a-In-Ga-O (cation ratio In:Ga = 3:1), O atom (neighbours Ga at 1.92 Å (which has 4 O), Ga at 1.92 Å (3 O), In at 2.39 Å (7 O), In at 2.44 Å (6 O); 3.07 Å from the defect) at an O vacancy (charge +1; the missing O was bonded to 2 In and 1 Ga; nearest metals Ga at 1.8 Å, In at 2.5 Å, In at 2.6 Å, Ga at 2.9 Å and In at 3.6 Å) by r2SCAN (remark: a learned potential made the glass; it may ionize in a larger cell; this form is never the stable one in HSE06) => s contribution to the local spin moment in the PAW sphere 0.005 electrons, α minus β p-electron population in the atom's PAW sphere 0.050 electrons
low-density amorphous InGaZnO4 (5.24 g/cm³), H atom (neighbours In at 2.29 Å (which has 5 O); nearest O at 2.36 and 2.42 Å) with the most spin in its sphere at interstitial H (charge 0; as H on metal; nearest metals In at 2.3 Å, Ga at 3.1 Å, In at 3.1 Å, Zn at 3.2 Å and In at 3.2 Å) by LAK on r2SCAN geometries (remark: a learned potential made the glass; this form is never the stable one in HSE06) => s contribution to the local spin moment in the PAW sphere 0.322 electrons
amorphous In-Ga-Zn oxide (In:Ga:Zn = 1:1:4), Ga atom (neighbours O at 1.82, 1.84, 1.87 and 1.93 Å; nearest metal Zn at 2.98 Å; 4.17 Å from the defect) at an O vacancy (charge +1; the missing O was bonded to 1 In, 1 Ga and 1 Zn; nearest metals Ga at 1.7 Å, In at 2.1 Å, Zn at 2.4 Å, In at 3.5 Å and In at 3.5 Å) by r2SCAN (remark: a learned potential made the glass; it may ionize in a larger cell; this form is never the stable one in HSE06) => s contribution to the local spin moment in the PAW sphere 0.003 electrons, α minus β p-electron population in the atom's PAW sphere 0.003 electrons, on-site d spin population (PAW sphere) 0.001 electrons
a-InGaZnO (In:Ga:Zn = 1:1:2), Ga atom (neighbours O at 1.88, 1.93, 1.93 and 2.07 Å; nearest metal Zn at 2.81 Å; 1.76 Å from the defect) at an O vacancy (charge +1; the missing O was bonded to 2 Ga and 1 Zn; nearest metals Ga at 1.5 Å, Ga at 1.8 Å, Zn at 2.0 Å, In at 3.2 Å and Zn at 3.2 Å) by LAK on r2SCAN geometries (remark: a learned potential made the glass; the structure isn't a minimum in HSE06; this form is never the stable one in HSE06) => s contribution to the local spin moment in the PAW sphere 0.019 electrons, α minus β p-electron population in the atom's PAW sphere 0.046 electrons, on-site d spin population (PAW sphere) 0.015 electrons
a-In-Zn-O (cation ratio In:Zn = 1:3), In atom (neighbours O at 2.09, 2.13, 2.16, 2.17 and 2.29 Å; nearest metal Zn at 3.00 Å; 2.59 Å from the defect) at an O vacancy (charge +1; the missing O was bonded to 1 In and 3 Zn; nearest metals Zn at 1.8 Å, Zn at 2.0 Å, Zn at 2.4 Å, In at 2.6 Å and Zn at 3.1 Å) by r2SCAN (remark: a learned potential made the glass; it may ionize in a larger cell; this form is never the stable one in HSE06) => s contribution to the local spin moment in the PAW sphere 0.003 electrons, α minus β p-electron population in the atom's PAW sphere 0.000 electrons, on-site d spin population (PAW sphere) 0.002 electrons
a-In-Zn-O (cation ratio In:Zn = 1:2), O atom (neighbours Zn at 1.95 Å (which has 4 O), Zn at 1.99 Å (4 O), Zn at 2.06 Å (4 O), In at 2.22 Å (4 O); 2.88 Å from the defect) at an O vacancy holding one H (charge 0; as H on metal; the missing O was bonded to 1 In and 3 Zn; nearest metals In at 1.9 Å, Zn at 1.9 Å, In at 2.4 Å, In at 2.6 Å and Zn at 3.2 Å) by LAK on r2SCAN geometries (remark: a learned potential made the glass; it may ionize in a larger cell; this form is never the stable one in HSE06) => s contribution to the local spin moment in the PAW sphere 0.005 electrons, α minus β p-electron population in the atom's PAW sphere 0.051 electrons
amorphous In-Ga-Zn oxide (In:Ga:Zn = 5:1:3), In atom (neighbours O at 2.09, 2.13, 2.15, 2.24 and 2.25 Å; nearest metal Zn at 3.22 Å; 2.18 Å from the defect) at an O vacancy (charge +1; the missing O was bonded to 2 In and 2 Zn; nearest metals Zn at 1.7 Å, In at 2.1 Å, In at 2.2 Å, Zn at 2.9 Å and Zn at 3.4 Å) by LAK on r2SCAN geometries (remark: a learned potential made the glass; the structure isn't a minimum in HSE06; it may ionize in a larger cell; this form is never the stable one in HSE06) => s contribution to the local spin moment in the PAW sphere 0.005 electrons, α minus β p-electron population in the atom's PAW sphere 0.009 electrons, on-site d spin population (PAW sphere) 0.008 electrons
a-Ga-Zn-O (cation ratio Ga:Zn = 1:2), O atom (neighbours Ga at 1.85 Å (which has 4 O), Ga at 1.90 Å (3 O), Zn at 1.94 Å (5 O); 3.06 Å from the defect) at an O vacancy (charge +1; the missing O was bonded to 1 Ga and 3 Zn; nearest metals Ga at 2.0 Å, Zn at 2.2 Å, Zn at 2.3 Å, Zn at 2.7 Å and Zn at 3.3 Å) by HSE06 on r2SCAN geometries (remark: a learned potential made the glass; this form is never the stable one in HSE06) => s contribution to the local spin moment in the PAW sphere 0.007 electrons, α minus β p-electron population in the atom's PAW sphere 0.045 electrons
a-In-Zn-O (cation ratio In:Zn = 2:1), O atom (neighbours Zn at 1.93 Å (which has 4 O), Zn at 2.01 Å (4 O), In at 2.19 Å (6 O), In at 2.34 Å (6 O); 2.45 Å from the defect) at interstitial H (charge 0; as H on metal; nearest metals Zn at 1.7 Å, Zn at 2.4 Å, In at 2.8 Å, In at 3.1 Å and Zn at 3.2 Å) by r2SCAN (remark: a learned potential made the glass; the structure isn't a minimum in HSE06; this form is never the stable one in HSE06) => s contribution to the local spin moment in the PAW sphere 0.004 electrons, α minus β p-electron population in the atom's PAW sphere 0.070 electrons
a-In2O3, In atom (neighbours O at 2.06, 2.10, 2.17, 2.20 and 2.44 Å; nearest metal In at 3.29 Å; 1.91 Å from the defect) at an O vacancy (charge +1; the missing O was bonded to 4 In; nearest metals In at 1.9 Å, In at 2.2 Å, In at 2.3 Å, In at 2.6 Å and In at 3.6 Å) by LAK on r2SCAN geometries (remark: a learned potential made the glass; it may ionize in a larger cell; this form is never the stable one in HSE06) => s contribution to the local spin moment in the PAW sphere 0.025 electrons, α minus β p-electron population in the atom's PAW sphere 0.021 electrons, on-site d spin population (PAW sphere) 0.005 electrons
amorphous Ga-Zn oxide (Ga:Zn = 1:1), H atom (neighbours Zn at 1.73 Å (which has 4 O), Zn at 2.00 Å (4 O); nearest O at 2.56 and 2.62 Å) with the most spin in its sphere at interstitial H (charge 0; as H on metal; nearest metals Zn at 1.7 Å, Zn at 2.0 Å, Ga at 3.0 Å, Ga at 3.1 Å and Ga at 3.1 Å) by LAK on r2SCAN geometries (remark: a learned potential made the glass; this form is never the stable one in HSE06) => s contribution to the local spin moment in the PAW sphere 0.198 electrons
amorphous Ga-Zn oxide (Ga:Zn = 5:1), Ga atom (neighbours O at 1.83, 1.84 and 1.92 Å; H at 1.55 Å; nearest metal Ga at 3.03 Å; 1.55 Å from the defect) at an O vacancy holding one H (charge 0; as H on metal; the missing O was bonded to 3 Ga; nearest metals Ga at 1.9 Å, Ga at 1.9 Å, Ga at 2.0 Å, Ga at 3.6 Å and Zn at 3.7 Å) by HSE06 on r2SCAN geometries (remark: a learned potential made the glass; this form is never the stable one in HSE06) => s contribution to the local spin moment in the PAW sphere 0.010 electrons, α minus β p-electron population in the atom's PAW sphere 0.014 electrons, on-site d spin population (PAW sphere) 0.007 electrons
a-InGaZnO (In:Ga:Zn = 2:1:2), O atom (neighbours Ga at 1.83 Å (which has 3 O), In at 2.22 Å (5 O), In at 2.37 Å (6 O), In at 2.46 Å (6 O); 3.32 Å from the defect) at an O vacancy (charge +1; the missing O was bonded to 1 In and 2 Ga; nearest metals Ga at 1.7 Å, Ga at 1.9 Å, In at 2.6 Å, Ga at 3.1 Å and Zn at 3.4 Å) by LAK on r2SCAN geometries (remark: a learned potential made the glass; this form is never the stable one in HSE06) => s contribution to the local spin moment in the PAW sphere 0.005 electrons, α minus β p-electron population in the atom's PAW sphere 0.066 electrons
a-Ga-Zn-O (cation ratio Ga:Zn = 1:5), Zn atom (neighbours O at 1.90, 1.95 and 2.00 Å; nearest metal Zn at 2.85 Å; 2.21 Å from the defect) at an O vacancy (charge +1; the missing O was bonded to 2 Ga and 1 Zn; nearest metals Ga at 1.6 Å, Ga at 1.9 Å, Zn at 2.2 Å, Zn at 3.0 Å and Zn at 3.4 Å) by LAK on r2SCAN geometries (remark: a learned potential made the glass; the structure isn't a minimum in HSE06; this form is never the stable one in HSE06) => s contribution to the local spin moment in the PAW sphere -0.002 electrons, α minus β p-electron population in the atom's PAW sphere 0.004 electrons, on-site d spin population (PAW sphere) 0.008 electrons
amorphous Ga2O3, O atom (neighbours Ga at 1.83 Å (which has 4 O), Ga at 2.05 Å (6 O), Ga at 2.08 Å (4 O), Ga at 2.14 Å (5 O); 2.99 Å from the defect) at an O vacancy (charge +1; the missing O was bonded to 3 Ga; nearest metals Ga at 1.9 Å, Ga at 2.3 Å, Ga at 2.9 Å, Ga at 3.2 Å and Ga at 3.5 Å) by r2SCAN (remark: a learned potential made the glass; this form is never the stable one in HSE06) => s contribution to the local spin moment in the PAW sphere 0.007 electrons, α minus β p-electron population in the atom's PAW sphere 0.043 electrons
amorphous In-Ga oxide (In:Ga = 1:1), Ga atom (neighbours O at 1.81, 1.83 and 1.83 Å; nearest metal Ga at 2.73 Å; 1.77 Å from the defect) at an O vacancy (charge +1; the missing O was bonded to 1 In and 2 Ga; nearest metals Ga at 1.7 Å, Ga at 1.8 Å, In at 2.5 Å, In at 3.5 Å and In at 3.8 Å) by r2SCAN (remark: a learned potential made the glass; this form is never the stable one in HSE06) => s contribution to the local spin moment in the PAW sphere 0.028 electrons, α minus β p-electron population in the atom's PAW sphere 0.067 electrons, on-site d spin population (PAW sphere) 0.018 electrons